Computed values

| Formula | System | Functional | Remark | Mean ICOHP of the intact back bonds to C before the modification (surface C bonded to 1 F of the added atoms) [eV] | Mean ICOHP of the intact back bonds to C after the modification (surface C bonded to 1 F of the added atoms) [eV] |
|---|---|---|---|---|---|
| originally adsorbate-free diamond(100) with rows of non-buckled dimers in 2×1 order, with 23.7 F nm⁻² added by adsorption | 1.01 nm^2 surface supercell | r2SCAN+rVV10 | a rebuilt layer, which a real surface needn't reach; from a provisional projection; r2SCAN+rVV10's magnetism here may be an artefact | -11.85 | -10.33 |